DFT results

r2SCAN+rVV10+SOC run on (001) orthorhombic CdNaAs surface [Pnma, orthorhombic], 8.0 Å film (remark: doubtful: it includes the strain energy of another functional's geometry) finished: surface energy = 0.61 J/m2